DFT results

With TASK, we obtain for a neutral As self-interstitial in GaIn$_3$As$_3$Sb (P1) (supercell size: 32 atoms) a total magnetization of the cell of 1 μ_B and a highest spin magnetic moment among all atomic sites of 0.210 μ_B. Calculations on a neutral Ti vacancy in Hf3Ti2Pt3 (P63/mcm) (32-atom cell, from the pure elements) with PET-MAD-S 1.6 (machine-learned potential) yield a formation energy of 2.02 eV. With r²SCAN, we obtain for neutral H at an interstitial site in Nb$_5$B$_2$As (Fmmm) (32-atom cell, μ$_i$ = μ$_i$(pure element)) a formation energy of -0.56 eV. With LDA, we obtain for the (11-20) surface of RbNaTlBi (R3m) (10.6 Å film) an E$_{vac}$ − E$_{VBM}$ of 2.79 eV. With HSE12, we obtain for a (11-20)-oriented surface of Ni$_7$Co$_2$ (P-31m) (4.2 Å thick) a computed E$_{gap}$ of 0.00 eV. With BEEF-vdW, we obtain for a neutral Ni vacancy defect in Sn$_2$NiCu$_3$Ag$_2$ (Pm) (32-atom cell, μ$_i$ = μ$_i$(pure element)) (remark: doubtful: it includes the strain energy of another functional's geometry) a formation energy of 0.43 eV. Calculations on W incorporated on the Ti sublattice in Ti$_6$N (C2/m) (on 1 of 24 sublattice sites) with LDA yield a density of states within about 0.4 eV of the Fermi energy of 1.007 states/eV per atom. Calculations on the (100) surface of Ga5As4Sb (I-4) (4.5 Å film) with PBEsol (remark: doubtful) yield a WF of 4.59 eV. Calculations on HfZr2SnO8 (P-42m) with PBEsol yield an orientationally averaged electronic relative permittivity ε$_r$,∞ of 5.378, a long-wavelength index of refraction (isotropic average) of 2.319 and an extraordinary minus ordinary refractive index of -0.005. With HSE06, we obtain for Br incorporated on the O sublattice (site 2 of 5) in MoLi$_4$O$_5$ (P-1) (on 1 of 20 sublattice sites) (remark: doubtful) a computed max. energy gap near E$_F$ of 2.298 eV. With PET-OMat-S (machine-learned potential), we obtain for a neutral Zn vacancy defect in ZnMnLa$_2$N (P4/mmm) (30-atom cell, μ$_i$ = μ$_i$(pure element)) a formation energy of 0.62 eV. Calculations on a sheet of SiAsS (P-1) (1 layer) with LDA yield an E$_{vac}$ − E$_{VBM}$ of 5.75 eV.